First-principles data

crystal & system & method & remark & RA_doped − RA_clean [fΩ m²] & ASR (area-specific resistance) [fΩ m²] & average reflection probability R [%] & conductance per area from the Landauer formula [×10¹⁵ S/m²] \\
\hline
Si at the Σ3 (111)[1-10] symmetric tilt grain boundary in bcc W & interstitial site, solute coverage 1.44 atoms/nm² & PBEsol + Landauer transport & the same calculation in r2SCAN missed its lab check on pure metals' clean boundaries; the functionals differ widely on the added resistance; may not be converged & -0.12 & 1.29 & 54.6 & 0.4218 \\